Simulation summary

amorphous InGaZnO4 cooled from the melt at 270 K/ps, O atom (bonded to 1 In, 2 Ga and 1 Zn; 2.89 Å from the defect) at an O vacancy (charge +2; the missing O was bonded to 1 In, 1 Ga and 1 Zn; nearest metals In at 1.9 Å, Zn at 2.0 Å, Ga at 2.5 Å, Ga at 3.1 Å and Ga at 3.3 Å); LAK on r2SCAN geometries (remark: such values missed their lab check; a learned potential made the glass); quadrupole coupling C_Q of ¹⁷O 1.32 MHz